Simulation summary

With HSE06 hybrid DFT, we obtain for Ag at the Al position in ordered AlSb<sub>0.5</sub>As<sub>0.5</sub> (P-4m2, #115) (atomically ordered alloy) a most positive thermodynamically stable charge state of 0.00 e and a lowest stable charge state of -2 e.